Simulation summary

Bi4Sb2S3 in P-3m1 / HSE06+D3 / theoretical minimum direct band gap: 0.935 eV
LiNaAg2Se2 in P-3m1 / r²SCAN / theoretical minimum direct band gap: 0.567 eV